Computed values

clean InP(001)-2×4 with mixed dimers, neutral Be atom on In's site, 2.77 nm² cell by HSE06-D3(BJ)//r2SCAN+rVV10 (remark: r2SCAN+rVV10 missed its lab check) → segregation energy from the sixth atomic layer to the top atomic layer, negative if favourable 0.73 eV, segregation energy from the sixth atomic layer to the second atomic layer (a fourfold site next to two cations) (negative if favourable) 0.15 eV, segregation energy from the sixth atomic layer to the second atomic layer (a threefold site next to one cation) (negative if favourable) 0.02 eV, segregation energy to the 4th atomic layer from the 6th (negative = energetically favored) -0.19 eV
SiCl₃I* → SiCl₃* + I* on the Si-terminated C54-TiSi₂(111) surface by optB88-vdW//rev-vdW-DF2 (remark: the same calculation in rev-vdW-DF2 missed its lab check) → activation energy (Ea) relative to the adsorbed reactant state 0.28 eV, transition-state energy relative to the gas-phase reactant -0.30 eV
wz-Al₀.₇₅Sc₀.₂₅N with a cation-site Y concentration of 8.33%, (0001) film at +2% biaxial strain, one quasi-random Al32Sc12Y4N48 cell, single domain by r2SCAN (remark: not checked against measurements) → piezoelectric tensor element e33 2.84 C m⁻², piezoelectric tensor element e31 -0.66 C m⁻², piezoelectric tensor element e15 -0.16 C m⁻², thin-film piezoelectric stress constant e31,f (clamped) -2.49 C m⁻²
bare NiSi(010) surface, indexed in Pnma with b as the shortest axis, reaction H2 → H* + H*, 1.13 nm² cell by rev-vdW-DF2//r2SCAN+rVV10 (remark: not checked against measurements; the slab has a lower form) → E(adsorbed products) − E(separated reactants) 0.03 eV
zinc-blende aluminum phosphide (F4̄3m, #216), Ti replacing Al (Ti_Al) by G0W0 from r2SCAN + r2SCAN relaxation energies (remark: less sure for a partly filled d or f shell; not converged with the cell's size; not checked against measurements) → donor level (+1/0) above Ev 1.51 eV
bond scission of adsorbed CH₂NH that gives CHNH* and H* on molybdenum (110) by optB88-vdW//rev-vdW-DF2 (remark: the same calculation in rev-vdW-DF2 missed its lab check) → activation energy (Ea) relative to the adsorbed reactant state 0.41 eV, transition-state energy relative to the gas-phase reactant -2.16 eV
SiHCH₃* → SiCH₃* + H* on the Si-terminated CoSi₂(111) surface by rev-vdW-DF2 (remark: the barrier may be too low, as DFT didn't follow the whole path) → stretched Si-H bond length in the TS geometry (bond breaking) 2.43 Å, abs(ν_imag) at the TS, rigid slab 91 cm⁻¹, transition-state net Bader charge of the adsorbate -0.22 e, ΔZPE‡ (forward) -0.05 eV
gas-phase dissociative ionization e⁻ + CoCp(CO)(N2) → CoCp(N2)⁺ + CO + 2 e⁻ by B2GP-PLYP-D3(BJ)//ωB97X-D3(BJ) (remark: not checked against measurements; a ground state's spin is unsure) → thermochemical threshold Eth(0 K) 9.34 eV
zinc-blende silicon carbide, Ga replacing Si (Ga_Si), charge -1, no free-carrier scattering, 1e20 defects/cm³ by HSE06 (partly with r2SCAN force constants) + T-matrix and Boltzmann transport (remark: the same calculation in r2SCAN missed its lab check on dopants that give free carriers; the defect's scattering is probably a little low; may not be converged in the phonon mesh) → lattice thermal conductivity at 300 K with defect scattering from force-constant changes only 439 W/m-K
tetragonal (P42/nmc) Hf₀.₅Zr₀.₅O₂ doped with Sc on 6.25% of the cation sites, with compensating vacancies on 1.56% and uncompensated vacancies on 3.12% of the O sites, stress-free, one quasi-random Hf15Zr15Sc2O61 cell by LDA (remark: not checked against measurements) → shortest lattice parameter of the pseudocubic cell 5.014 Å, intermediate pseudo-cubic cell parameter 5.016 Å, longest pseudocubic lattice parameter 5.081 Å
Ru(0001) (clean surface), reaction RuCpEt(CO)2 → Ru(C5H5)Et(CO)* + CO* (RuCpEt(CO)2 = dicarbonyl(cyclopentadienyl)(ethyl)ruthenium) at a full inhibitor layer of bis(dimethylamino)dimethylsilane (bound by SiMe2(NMe2)2 → SiC6H17N2* + ½ H2; 1.9 per nm²), less one molecule per cell,, 1.57 nm² cell by optB88-vdW//r2SCAN+rVV10 (remark: not checked against measurements; an unconfirmed saddle) → transition-state energy relative to the separated reactants -2.05 eV, ETS − EIS, with the adsorbed state as initial state (IS) 0.03 eV, inhibitor-induced shift in transition-state energy (inhibited minus uninhibited surface, each at its best site) 0.51 eV
GaSe monolayer, free-standing, with one top-side Se point vacancy and one Ta atom by r2SCAN+rVV10 (remark: not checked against measurements; the atom pulls one of the sheet's from its place; a trap on the path costs more to leave; from below, a trap on the path costs more to leave; leaving the opening costs more) → Ea for penetration of the sheet from above, from the landing site 0.52 eV, out-of-plane diffusion barrier across the sheet from the bottom side, from the landing site 0.85 eV